First-principles data

crystal	space group	case	functional	cell length a [angstrom]	c-axis lattice parameter [angstrom]	crystal density [g/cm3]	average nearest-neighbor distance [angstrom]	shortest Sr–X distance (X in the first shell) [angstrom]	largest Sr–ligand distance in the first coordination shell [angstrom]
BST50	#99	(001) biaxial strain, ε = +1.5%	GGA-PBEsol	3.988	7.811	5.570	2.113	2.729	2.820